According to LAK on r2SCAN geometries, an O atom (bonded to 1 In, 1 Ga and 2 Zn at 1.84 to 2.20 Å) in a-InGaZnO4 cooled at a rate of 270 × 10¹² K/s (undefected host, quenched structure no. 2) (remark: such values missed their lab check; a learned potential made the glass) has a nuclear quadrupole coupling constant C_Q of ¹⁷O of -2.92 MHz. According to r2SCAN-D4//ωB97X-D3(BJ), dissociative ionization of gaseous NbOF2 into NbF2 + O⁺ + 2 e⁻ by electron impact (remark: not checked against measurements) has a thermodynamic energy threshold E_thr at 0 K of 21.05 eV. At the r²SCAN level, polar orthorhombic (Pca21) ZrO2 with Be on 3.12% of the cation sites and compensating vacancies on 1.56% of the O sites ((111) film, equibiaxial strain +2%, one SQS realization, cell contents Zr31BeO63) (remark: not checked against measurements; the polar phase is strongly distorted) shows a one third of the trace of the static dielectric tensor at fixed strain of 29.8, an out-of-plane static dielectric constant at fixed strain of 31.6, an average high-frequency dielectric constant ε∞ of 4.91, an εa at fixed strain (static, long axis) of 22.0, a static dielectric tensor component ε22 at constant strain of 31.1 and a polar-axis (c) static dielectric constant, strain-clamped of 36.4. According to r2SCAN+rVV10//rev-vdW-DF2, the sublimation Zn4(C6H10NO2)4(Me)4(s) → Zn4(C6H10NO2)4(Me)4(g) (C6H10NO2 has SMILES O=C([O-])N1CCCCC1) (molecular solid, P42/n, 2 f.u. per primitive cell) (remark: the same calculation in rev-vdW-DF2 missed its lab check on differences between like compounds) has a static sublimation energy without vibrational contributions of 205.7 kJ/mol and an approximate solid-to-gas enthalpy change at 298 K (static energy change − 2RT) of 200.8 kJ/mol. According to rev-vdW-DF2, the reaction CH3CH(CH2)CH2* → CH3C(CH2)CH2* + H* on Al/Ir-terminated IrAl(110) has a length of the breaking C-H bond in the transition state of 1.25 angstrom, an imaginary frequency of the transition state (magnitude, rigid slab) of 71 cm⁻¹, a net charge on the adsorbate at the saddle point (Bader partitioning) of -0.35 e and a change in forward activation energy on including zero-point energy of -0.08 eV. At the ωB97M-V//ωB97X-D3(BJ) level, the EI fragmentation FSO3H + e⁻ → [OH]⁺ + SO2F + 2e⁻ (gas phase) (parent molecule: fluorosulfonic acid) (remark: not checked against measurements) shows a thermodynamic energy threshold E_thr at 0 K of 16.88 eV. At the HSE06 on r2SCAN geometries level, a Ga atom (bonded to 4 O; 3.21 Å from the defect) at an O vacancy holding one H (charge +1; as H on metal; the missing O was bonded to 1 Ga and 2 Zn; nearest metals Zn at 1.7 Å, Zn at 1.8 Å, Ga at 2.6 Å, Zn at 3.1 Å and Ga at 3.2 Å) in a-In–Ga–Zn–O with cation ratio In:Ga:Zn = 1:1:2 (remark: such values missed their lab check; a learned potential made the glass) shows a quadrupole interaction constant C_Q of the ⁷¹Ga nucleus of 14.4 MHz. At the rev-vdW-DF2 level, the transition state for diffusion of N into the Al/Sc-terminated Al3Sc(111) surface (1.1 N atoms/nm², between its most stable site up to 2.15 Å deep and that 2.15 to 4.3 Å deep) shows a perpendicular height of nitrogen measured from the outermost atoms of the clean surface of -3.59 angstrom, a N–Al nearest-neighbour distance of 1.83 angstrom, a N–Sc nearest-neighbour distance of 2.09 angstrom and a net charge on nitrogen (Bader partitioning) of -2.17 e. According to HISS, B on Si's site with added H near the interface of amorphous SiO2 on amorphous InGaZnO4 (model 2) (3.0 Å into the amorphous SiO2 from interface 1) (remark: one site in one model; includes a wider rearrangement of the stack; not checked against measurements) has a H binding energy with EF at midgap of a-InGaZnO4 (free-atom reference, positive = bound) of 5.10 eV and a H binding energy with EF at the conduction band edge of a-InGaZnO4 (free-atom reference, positive = bound) of 3.33 eV. According to optB86b-vdW on r2SCAN geometries, Ni migration by the vacancy mechanism in WSi2 [I4/mmm] (on W's site, paired with a vacancy of W) (remark: the same calculation in r2SCAN missed its lab check; may not be converged with the cell's size; an upper bound) has a Q at fixed vacancy concentration of 6.07 eV. According to r2SCAN+rVV10, wurtzite Al0.67Sc0.33N alloyed with Lu at 8.33% of the cation sites (stress-free, single Al28Sc16Lu4N48 special quasirandom structure, collective polarization reversal through the hexagonal-BN-like intermediate) has a mean anion–cation relative displacement of 0.998 angstrom and a path-averaged Z* per anion of -3.04 e. According to r2SCAN+rVV10, a single W atom on free-standing graphene with a 3-atom vacancy cluster (trivacancy) (remark: this method missed its lab check) has an E_sheet + E_free atom − E_sheet+atom at the most stable site of 9.79 eV, an energy at the most stable site relative to bulk W of -1.43 eV and an energy of the lowest-energy site referenced to the adatom on the pristine sheet of -9.20 eV. According to PBEsol, tetragonal (P42/nmc) Hf0.5Zr0.5O2 with Co on 9.38% of the cation sites and compensating vacancies on 4.69% of the O sites (stress-free, one quasi-random Zr15Hf14Co3O61 cell) (remark: not checked against measurements) has a smallest pseudocubic lattice constant of 5.054 angstrom, a length of the middle pseudocubic axis of 5.066 angstrom and a longest pseudocubic axis of 5.146 angstrom. At the harmonic transition-state theory on RPBE//rev-vdW-DF2 level, the reaction CCC* → C2* + C* on Al-terminated θ-CuAl2(001) (remark: the surface itself rearranges; a much lower path may exist) shows a log10 of the forward rate constant in s⁻¹ at 200 °C of -1.3, a log10 of the forward rate constant in s⁻¹ at 300 °C of 1.3, a log10 of the forward rate constant in s⁻¹ at 400 °C of 3.0 and a log10 of the reverse rate constant in s⁻¹ at 300 °C, per site at unit coverages of 2.2. At the r2SCAN-D4//ωB97X-D3(BJ) level, dissociative electron ionisation of an isolated SnH2F molecule into SnHF⁺, atomic hydrogen and 2 outgoing electrons (remark: not checked against measurements) shows a thermodynamic energy threshold E_thr at 0 K of 10.87 eV. According to HSE06 (partly with r2SCAN force constants) + T-matrix and Boltzmann transport, a Na_Al center in zinc-blende AlP (charge state -2, free-carrier scattering neglected, defect concentration 1 × 10²⁰ cm⁻³) (remark: the same calculation in r2SCAN missed its lab check on dopants that give free carriers; the defect's scattering is probably a little low) has a mean phonon-defect scattering rate at 1 THz (force-constant perturbation only) of 0.31 ns⁻¹, a mean phonon-defect scattering rate at 1.5 THz (force-constant perturbation only) of 2.2 ns⁻¹, a mean phonon-defect scattering rate at 2 THz (force-constant perturbation only) of 22 ns⁻¹, a mean phonon-defect scattering rate at 3 THz (force-constant perturbation only) of 89 ns⁻¹, a mean phonon-defect scattering rate at 4 THz (force-constant perturbation only) of 120 ns⁻¹ and a mean phonon-defect scattering rate at 6 THz (force-constant perturbation only) of 94 ns⁻¹. At the HSE06 level, Ir on Hf's site in monoclinic HfO2 [P21/c] (net spin 1 μB at charge 0 and 0 μB at charge -1) (remark: the host also self-traps holes; from an extrapolated curve; such barriers missed their lab check, and real ones can be far lower) shows a classical hole capture barrier at charge -1 from the configuration coordinate diagram of 1.00 eV. According to transition-state theory on r2SCAN-D4//PBE0-D3(BJ), the gas-phase reaction SnMe3(NEtMe) → SnMe3(NHMe) + C2H4 (remark: not checked against measurements) has a base-10 logarithm of the high-pressure limiting rate constant (in s⁻¹) at 200 °C of -13.0, a base-10 logarithm of the high-pressure limiting rate constant (in s⁻¹) at 300 °C of -8.4 and a base-10 logarithm of the high-pressure limiting rate constant (in s⁻¹) at 400 °C of -5.1. At the r2SCAN+rVV10 level, wurtzite GaN alloyed with Lu at 25% of the cation sites (stress-free, single Ga36Lu12N48 special quasirandom structure, lowest-barrier path found without constraints for polarization reversal in 48 formula units) (remark: not checked against measurements) shows a transition-state energy for polarization switching, relative to the initial polar state of 88.6 meV per formula unit. At the PBEsol level, (Ga, La)-codoped w-AlN with Ga on 12.5% and La on 12.5% of cation sites (no applied stress, one SQS realization with cell contents Al36Ga6La6N48) shows a static relative permittivity εr normal to c at constant strain of 11.49 and a low-frequency dielectric constant for E ∥ c, clamped cell of 13.61. According to rev-vdW-DF2//r2SCAN+rVV10, Mo(CO)6 on fluorinated monoclinic ZrO2(-111) with 18.0 F/nm² (non-dissociative adsorption, θ = 0.75 nm⁻²) (remark: not checked against measurements; the surface is metastable, as it has a lower form; a bond of the surface opens) has an Ead (negative values indicate attraction to the surface) of -0.46 eV. According to ωB97M-V/C-PCM//B3LYP-D4, the aqueous oxidation of the Si-B bond of SiH2(OH)-BH3⁻ (a cluster model of boron-doped silicon) by H2O2 (3 additional explicit water molecules, 1 M etchant, single-step oxidation) (remark: this method missed its lab check) has a relative Gibbs energy of the pre-reactive complex (25 °C, separated reactants as zero) of 16.9 kJ/mol and a G(product complex) − G(separated reactants) at 25 °C of -471.6 kJ/mol. At the CCSD(T)//ωB97X-D3(BJ) level, the gas-phase dissociative electron attachment e⁻ + HMe-amd → CH3NHCNCH3⁻ + CH3 (parent molecule: N,N'-dimethylacetamidine) (remark: not checked against measurements) shows a thermodynamic energy threshold E_thr at 0 K of 2.90 eV. According to PBE0-D3(BJ) on r2SCAN+rVV10 geometries, the reaction Si-C + HBr → Si-Br + H-C of one molecule with one Si-C bond in amorphous SiBCN with 8% H (modelled as Si28B24N54C8H10) (at one 1.89 Å bond picked for a low transition state and as typical, with the attacked Si bonded to 2 N and 2 C, and the leaving C to 1 B and 3 Si at angles of 81°, 103° and 115° to the bond) (remark: the glass is a bond-switching model; this glass's gap and easiest reactions may be those of defects; the molecule splits at another bond first) has a calculated band gap Eg of the simulation cell (Γ point, product) of 4.28 eV. According to transition-state theory with Eckart tunneling on r2SCAN-D4//ωB97X-D3(BJ), the addition reaction WO2Cl2 + SiH4 → WH(O)(SiH3O)Cl2 in the gas phase (remark: not checked against measurements; may be far slower at low pressure) has a log10 k_HPL at 100 °C (k in cm³/molecule/s) of -22.1, a log10 k_HPL at 200 °C (k in cm³/molecule/s) of -20.2, a log10 k_HPL at 300 °C (k in cm³/molecule/s) of -19.0 and a log10 k_HPL at 400 °C (k in cm³/molecule/s) of -18.1. At the PBEsol (partly with r2SCAN force constants) + Boltzmann transport (3- and 4-phonon and isotope scattering) level, zinc-blende AlAs [F-43m] (300 K, relaxation-time approximation) shows a vibrational frequency below which modes carry 10% of the phonon heat flux of 0.81 THz, a vibrational frequency below which modes carry 50% of the phonon heat flux of 2.1 THz and a vibrational frequency below which modes carry 90% of the phonon heat flux of 3.7 THz. According to r2SCAN+rVV10, tetrakis(dimethylamido)molybdenum adsorbed on H/O/TiN(111) with a full O layer on the next-layer N sites and an H:O ratio of 1:3, H sitting on O (surface cell area 0.93 nm²) (remark: a lower, reacted state exists) has a shortest nitrogen–hydrogen distance, from the molecule to the surface of 1.73 angstrom and a sum of the Bader net atomic charges over the adsorbed molecule of 0.18 e. According to PBE0-D3(BJ)//ωB97X-D3(BJ), the gas-phase dissociative ionization e⁻ + SiMe2Et → SiMeEt⁺ + CH3 + 2 e⁻ (remark: not checked against measurements) has a thermodynamic energy threshold E_thr at 0 K of 10.27 eV. According to PBEsol on r2SCAN geometries, an extra Sb atom in organosilicate glass (SiCOH) with two methyl groups to three Si (Fermi level at mid-gap) (remark: not checked against measurements; the glass is a bond-switching model) has a most stable charge state of 0.00 e. According to r2SCAN-D4//ωB97X-D3(BJ), the gas-phase dissociative ionization e⁻ + ZrCl2(NEtMe) → ZrCl2 + NEtMe⁺ (rearranged) + 2 e⁻ (remark: not checked against measurements) has a thermodynamic energy threshold E_thr at 0 K of 9.31 eV. According to RPBE//rev-vdW-DF2, the reaction CH3CH2CH* → CH3CH2C* + H* on Co(0001) has a forward activation barrier from the adsorbed reactant of 0.13 eV. According to HSE06 on r2SCAN+rVV10 geometries, ZrO2:Ga (6.25 cat%) in the monoclinic P21/c phase with compensating V_O on 1.56% of sites (epitaxially strained to the (001) plane of the polar phase at -1% biaxial strain, in its own lowest-energy orientation, single Zr30Ga2O63 SQS) (remark: not checked against measurements) has a calculated energy band gap (counting any defect levels) of 5.2 eV.